{"formula": "Sr3CaSn2O8", "sg": "Amm2", "xc": "SevenNet-l3i5 (machine-learned potential)", "E_form [eV per atom]": -2.4}
{"formula": "Al₇InP₃As₅", "sg": "#8", "case": "neutral V_P center (next to 2 Al and 2 In), 48-atom simulation cell", "xc": "LDA", "remark": "doubtful", "net magnetic moment of the simulation cell (spin only) [Bohr magnetons]": 0.229, "largest local spin magnetic moment μ_spin [Bohr magnetons]": 0.051}
{"formula": "alpha-TeVO₄", "sg": "#14", "xc": "r²SCAN", "largest local spin magnetic moment μ_spin [Bohr magnetons]": 0.820}
{"formula": "Sn₂PbSe₂Te", "sg": "#156", "xc": "PBEsol", "directionally averaged hole effective mass (harmonic mean) [mₑ]": 0.348}
{"formula": "NiAs-type niobium(II) sulfide(101̄0)", "sg": "#194", "case": "8.5 Å slab", "xc": "mBEEF", "remark": "doubtful: it includes the strain energy of another functional's geometry", "surface energy [J/m^2]": 0.8}
{"formula": "ZnRb₂Ge(010)", "sg": "#63", "case": "19.6 Å slab", "xc": "PET-OMAD-S+D3(BJ) (machine-learned potential)", "surface energy [J/m^2]": 0.6}
{"formula": "Al₆CuPt₃", "sg": "#156", "case": "neutral Bᵢ center, 40-atom cell, chemical potentials of the pure elements", "xc": "LDA", "remark": "doubtful: it includes the strain energy of another functional's geometry", "defect formation enthalpy ΔHf [eV]": 2.3}
{"formula": "Co3Ni", "sg": "Pmmn", "xc": "HSE06", "remark": "doubtful: the cells may be in different spin or electronic states, so their differences needn't come from the stated change", "total magnetic moment per atom [Bohr magnetons per atom]": 1.6}
{"formula": "ZnCs₃H₅", "sg": "#140", "case": "Au_Zn center, on 1 of 4 sublattice sites", "xc": "B3LYP", "theoretical widest band gap in the vicinity of the Fermi level [eV]": 3.102, "theoretical electronic gap between occupied and empty levels [eV]": 0.000, "net magnetic moment of the simulation cell (spin only) [Bohr magnetons]": 1, "largest local spin magnetic moment μ_spin [Bohr magnetons]": 0.292}
{"formula": "Al₂GaInSe₆", "sg": "#8", "xc": "r²SCAN+D3(BJ)", "average distance from In to its 6 nearest neighbors [Å]": 2.745, "average distance from Ga to its 6 nearest neighbors [Å]": 2.630}
{"formula": "Sr2Au4AgSn3", "sg": "P-4m2", "case": "neutral Au vacancy (site 2 of 3), 30-atom cell, from the pure elements", "xc": "PET-MAD-S 1.6 (machine-learned potential)", "defect formation enthalpy ΔHf [eV]": 0.7}
{"formula": "MoTa(010)", "sg": "#12", "case": "9.0 Å slab", "xc": "HISS+SOC", "work function Φ [eV]": 4.8}